We ran r²SCAN on ZrNbO4F (Cc) and found that its self-trapping energy E_ST for electrons is 0.37 eV, its depth of the electron polaron state below the conduction band minimum is 1.05 eV and its E_ST (electron localised on a metal or metalloid) is 0.37 eV. When CaY2Te4 (P2/m) is calculated with r²SCAN (remark: no self-trapped carrier was found), the self-trapping energy E_ST for electrons is 0.00 eV and the E_ST (electron localised on a metal or metalloid) is 0.00 eV. When Ruddlesden–Popper Sr3Ti2O7 is calculated with r²SCAN (remark: no self-trapped carrier was found), the self-trapping energy E_ST for electrons is 0.00 eV. When MgZrO3 (R-3) is calculated with r²SCAN, the self-trapping energy E_ST for electrons is 0.71 eV, the depth of the electron polaron state below the conduction band minimum is 1.95 eV and the E_ST (electron localised on a metal or metalloid) is 0.71 eV.